| crystal | symmetry | case | method | remark | result |
|---|---|---|---|---|---|
| H<sub>3</sub>PO<sub>4</sub>-assisted hydrolysis of the Si–Si bond in the silicon cluster model SiH<sub>2</sub>(SiH<sub>3</sub>)-SiH<sub>3</sub> in aqueous solution | - | adduct-free direct alternative to the lowest reaction path identified, at 1 M etchant with 3 more explicit waters | ωB97M-V/SMD//B3LYP-D4 | this method missed its lab check | Gibbs free energy barrier at 25 °C (largest rise from the reactants or any preceding minimum) 154.7 kJ/mol |
| ferroelectric orthorhombic hafnium dioxide | - | carbon incorporated on the oxygen sublattice (C<sub>O</sub>), charge +1, spin 1/2, on the O site with 4 Hf at a mean 2.18 Å, about C1 symmetry, nucleus: O with 4 Hf at 2.14 to 2.22 Å, 2.78 Å from the atom with the most spin | HSE06 | the electron may be partly the host's own | PAW-sphere p spin population of the atom 0.012 electrons |
| V_O in low-density a-InGaZnO<sub>4</sub> (5.24 g/cm³) | - | O bonded to In ×1, Ga ×2 and Zn ×1, mean of such sites | r2SCAN | a learned potential made the glass; not checked against measurements | E − ⟨E⟩ over O sites at q = +2 -0.34 eV |
| MoSi2 | I4/mmm | Sn on Mo's site | PBEsol on r2SCAN geometries | not checked against measurements; may not be converged with the cell's size | heat of solution of tin (references: bulk Sn and bulk Mo) 5.94 eV |
| gaseous HfH2F⁺ | - | singlet, cation of: fluorodihydridohafnium | ωB97X-D3(BJ) | - | harmonic vibrational frequency of mode 1 of 6 (ascending order) 448 cm-1; harmonic vibrational frequency of mode 2 of 6 (ascending order) 488 cm-1; harmonic vibrational frequency of mode 3 of 6 (ascending order) 626 cm-1; harmonic vibrational frequency of mode 4 of 6 (ascending order) 761 cm-1; harmonic vibrational frequency of mode 5 of 6 (ascending order) 1882 cm-1; harmonic vibrational frequency of mode 6 of 6 (ascending order) 1900 cm-1 |
| SiCl<sub>4</sub> adsorbed on the W (110) facet | - | - | optB88-vdW//rev-vdW-DF2 | the same calculation in rev-vdW-DF2 missed its lab check on binding energies | harmonic-oscillator adsorption free energy at 10 Pa, 200 °C 0.57 eV; harmonic-oscillator adsorption free energy at 10 Pa, 300 °C 0.80 eV; harmonic-oscillator adsorption free energy at 10 Pa, 400 °C 1.03 eV |
| (2×1) phase of Cl-covered Si(001) | - | reaction GeH2(g) + Cl* → GeH2Cl* (insertion in a surface bond) at a surface Ge atom next to Ge, surface supercell of 2.36 nm² | r2SCAN+rVV10 | - | R(Ge-Ge) in the transition-state geometry, new bond 3.16 Å; transition-state interatomic distance of the Ge–Cl bond made in the reaction 3.33 Å; d(Ge–Cl) at the TS (bond cleaved) 2.20 Å; lower bound on the TS imaginary frequency 49 cm-1 |
| tantalum dihydride | Fm-3m, #225 | - | r2SCAN+rVV10//rev-vdW-DF2 | not checked against measurements | ΔG<sub>f</sub>(200 °C) from Ta(s) and H<sub>2</sub>(g, 1 bar), harmonic approximation 0.116 eV atom⁻¹; ΔG<sub>f</sub>(300 °C) from Ta(s) and H<sub>2</sub>(g, 1 bar), harmonic approximation 0.163 eV atom⁻¹; ΔG<sub>f</sub>(400 °C) from Ta(s) and H<sub>2</sub>(g, 1 bar), harmonic approximation 0.210 eV atom⁻¹ |
| an O vacancy near the interface of amorphous HfO2 on amorphous In3GaZn2O8 | - | 6.4 Å into the amorphous In3GaZn2O8 from interface 1, total charge +2, reaction: H in the O vacancy + H on a nearby anion → the vacancy + H2 | HSE06 + transition-state theory with a kT/h prefactor | one path at one site in one model; not checked against measurements | log10 of the reverse-reaction rate per second with zero-point vibrational energy correction, 125 °C 3.8; log10 of the reverse-reaction rate per second with zero-point vibrational energy correction, 400 °C 7.8 |
| gaseous Ir(MeCp)2 | - | name: bis(methylcyclopentadienyl)iridium | ωB97M-V//ωB97X-D3(BJ) | not checked against measurements | vertical ionization potential 4.40 eV; adiabatic ionization potential 3.84 eV; adiabatic electron affinity E<sub>ea</sub> 0.33 eV; E(neutral) − E(anion) at the anion's equilibrium geometry 1.31 eV |
| aqueous conversion of [RuO2F2(OH)]⁻ (trigonal bipyramidal, triplet) to [RuO2F2(OH)]⁻ (trigonal bipyramidal, singlet) | - | - | r2SCAN-D4/SMD//B3LYP-D4 with no outer waters | not checked against measurements | standard Gibbs energy difference (products − reactants) at 25 °C 11.8 kJ/mol |
| amorphous Al<sub>2</sub>O<sub>3</sub> with 7.2 OH/nm² | - | 2,2,6,6-tetramethyl-3,5-heptanedione (enol) adsorbed, 2.22 nm² supercell, gas pressure 10 Pa | transition-state theory on ωB97M-V//r2SCAN+rVV10 | not checked against measurements; one patch of a glass that a learned potential made; the slab has a lower form | lg θ<sub>eq</sub> for molecular adsorption at 250 °C, with no reactions considered -0.7 |
| zirconium mononitride | Fm-3m, #225 | freestanding 1.83-nm-thick (100)-oriented thin film, [011] transport, 8 ML slab, 300 K | PBEsol + non-self-consistent spin-orbit coupling on rescaled r2SCAN geometries | not checked against measurements | ballistic conductance divided by width (G<sub>b</sub>/W) 23.9 G₀/nm; Sharvin conductance per unit cross section G<sub>Sh</sub>/A 1.02 ×10¹⁵ S/m²; Sharvin conductance per unit area relative to the bulk value 0.892; conductivity ratio σ/σ<sub>bulk</sub> assuming equal, constant relaxation times 0.820 |
| La3Ni4Ga2 | C2/m | r2SCAN structure, axes b < c < a | HSE06 + Boltzmann transport with a constant mean free path | the same calculation in r2SCAN missed its lab check | Hall carrier density at 295 K from the absolute value of the average Hall coefficient 2.76 ×10²² cm⁻³; ratio of Hall mobility to mean free path (in nm) at 295 K 1.12 cm2/V·s |
| a shorted capacitor of wurtzite Al0.67Sc0.33N (0001) between Ti-ended TiN(111) electrodes | - | 6 cation planes thick, ordered alloy with zigzag chains of the rarer cation, rock-salt TiN strained to fit the film, abrupt single-domain model, at the interface that the polarization points away from | r2SCAN+rVV10 | not checked against measurements; the electrode is strained by up to 5.6% | d(outermost film cations–first electrode plane) 2.47 Å; rumpling of the electrode's first atomic plane 0.09 Å; electrode Bader charge (half nearest the interface) 6.02 e/nm²; mean N Bader charge (outermost N sites of the film) -2.18 e; maximum protrusion of film nitrogen beyond the film's outermost cations 0.86 Å |
| interstitial Mo in amorphous HfSiO<sub>4</sub> | - | E<sub>F</sub> = E<sub>g</sub>/2 above the VBM | PBEsol on r2SCAN geometries | not checked against measurements; a learned potential made the glass; a higher charge may be more stable | ground-state charge state 3 e |
| H-covered Ge(001)-2×1 | - | band of the Ge-H stretch of GeH bonded to two Ge (one mode per cell) at the reacting site after the step H* + H* → H2(g) (with both atoms from the first of two neighbouring top atoms that aren't dimerised (GeH-H and GeH-H); each site atom also has an outer H), 2.6 nm² cell | r2SCAN+rVV10 | the product may have lower forms | vibrational frequency in the harmonic approximation 2061 cm-1; band position with Morse anharmonic correction 1981 cm-1; harmonic wavenumber after deuteration (H → D) 1467 cm-1 |
| porous OSG low-k dielectric (SiCOH) with Si:CH3 = 3:2 (represented by Si<sub>27</sub>C<sub>18</sub>O<sub>45</sub>H<sub>54</sub>) | - | one HF molecule, at the minimum-energy site of one simulation cell, centre 2.24 Å from the closest atom of the guest-free glass, closest contact H···O = 1.64 Å | PBE0-D3(BJ) on r2SCAN+rVV10 geometries | not checked against measurements; the glass is a bond-switching model | solution energy (relative to the free gas, negative if bound) -0.46 eV |
| gas-phase dissociative ionization e⁻ + Ru(C4H6)(CO) → Ru(CO)⁺ + 1,3-C4H6 + 2 e⁻ | - | ligand: butadiene | ωB97M-V//ωB97X-D3(BJ) | not checked against measurements; unsure, as CCSD(T) disagrees | minimum energy thermochemically required for the reaction at 0 K 9.87 eV |
| first transition state in the aqueous cleavage of the Si-N bond of Si(CH3)(NH2)2-NHSiH3 (a cluster model of SiCN) by acid hydrolysis with H3O⁺ | - | 3 further explicit waters, etchant at 1 mol/L, associative path; at this point: Si-O forms | ωB97M-V/SMD//B3LYP-D4 | - | Wiberg bond index of the Si–N bond to the leaving group 0.81; charge of the central Si in Knizia's intrinsic atomic orbital scheme 1.67 e; q<sub>IAO</sub>(leaving N) -1.18 e; WBI(Si–O, forming) 0.16 |
| H2O impurity (one molecule, intact or as two OH) in amorphous 1:2:1 In-Ga-Zn oxide | - | at a site beside a void where it rests at charge 0 as two hydroxyls, with O bonded to In at 2.12 Å, In at 2.13 Å, and O bonded to Ga at 1.92 Å, Ga at 1.99 Å, Fermi level at the conduction band minimum, against water vapour | HSE06 | a learned potential made the glass; not checked against measurements, and a related check on crystals missed; without dispersion; one site in one model; includes a lasting rearrangement of the glass | ΔE<sub>f</sub> (charge 0) -1.23 eV |
| reaction Co(iPr-amd)* + O* → Co(CH3CH(CH2)NC(CH3)NCH(CH3)CH3)* + OH* on Co(0001) | - | iPr-amd: N,N'-diisopropylacetamidinate | harmonic transition-state theory on RPBE//rev-vdW-DF2 | - | log10 of the forward reaction rate per site in s⁻¹ at unit coverages and 200 °C -6.2; log10 of the forward reaction rate per site in s⁻¹ at unit coverages and 300 °C -3.0; log10 of the forward reaction rate per site in s⁻¹ at unit coverages and 400 °C -0.7; log10 k<sub>b</sub> (s⁻¹ per site, unit coverages) at 300 °C 0.5 |
| bare C54-TiSi2(001) | - | MoO2Cl2 adsorbed on a full inhibitor layer of aniline (bound by aniline → C6H6N* + H*; 4.5 per nm²), 1.57 nm² cell | r2SCAN+rVV10 | not checked against measurements; it binds more strongly between the inhibitors; the slab has a lower form | molecular adsorption energy (negative if bound) -0.37 eV |
| isolated neutral Mo–Hf atom pair | - | lowest electronic state found, relative to the separated-atom limit | scalar-relativistic LDA | not checked against measurements | potential energy of interaction with the atoms 0.35 Å apart 10109.0 eV; potential energy of interaction with the atoms 0.4 Å apart 6918.6 eV; potential energy of interaction with the atoms 0.45 Å apart 4845.5 eV; potential energy of interaction with the atoms 0.5 Å apart 3405.9 eV; potential energy of interaction with the atoms 0.6 Å apart 1778.6 eV; potential energy of interaction with the atoms 0.7 Å apart 1003.6 eV |